Calculations on SiSn (P2_1) with r2SCAN yield a shear sound speed (polycrystalline) of 2.873 km s⁻¹ and a Debye temperature derived from elastic moduli of 326.2 K.
Calculations on Sr2HfPbO6 (P4/mmm) with PBE yield a heat of formation of -2.48 eV/atom.
Calculations on C2PdY (Amm2) with PET-OMat-S (machine-learned potential) (remark: without LO-TO splitting) yield a maximum zone-center phonon frequency (no LO-TO splitting) of 1405 cm^-1.
Calculations on GeSb2SnTe5 (R3m) with rev-vdW-DF2 yield a heat of formation of -0.14 eV/atom.